Simulation summary

We ran r²SCAN with HSE06 band edges on Gd substituting for Ba (Gd_Ba) in monoclinic BaZr2F10 (barium zirconium fluoride) in No. 15 (remark: further charges may be stable; 4f levels left out) and found that its donor level (+/0) below E_c is 1.97 eV. We ran r²SCAN+rVV10 on rhombohedral SbAs in No. 160 and found that its minimum Sb–As interatomic distance is 2.72 angstrom. When the (10-11) surface of MgAl2Si2 in P-3m1 (ending in Al over Si) is calculated with r²SCAN, the Δz of surface Al (positive away from the slab center) is -0.28 angstrom. We ran r²SCAN on the (1 0 1) surface plane of tetragonal NdCo2B2 (neodymium cobalt boride) in No. 139 (top layer B, then Co) and found that its Δz of surface B (positive away from the slab center) is -0.13 angstrom. When the vacancy–Mg complex (V_O–Mg_Cu) in cuprite Cu2O is calculated with HSE06 (remark: Mg_Cu–v_O(0) has rearranged away from the named sites), the binding energy E_b for neutral defects (isolated defects minus complex) is 0.37 eV. When the (10-11) surface of hexagonal Sc3In in P63/mmc (ending in 2 Sc over ScIn) is calculated with r²SCAN, the electron work function is 3.25 eV. We ran RPA+ on r²SCAN's orbitals on vacancy-mediated O self-diffusion in rutile GeO2 (+2 charge state) (remark: not checked against measurements) and found that its E_m (third-shortest jump, 2.87 Å) is 2.89 eV. We ran r²SCAN on the δ-AuSn(0001) surface (top layer a half layer of Sn, then Au) and found that its electron work function is 4.60 eV.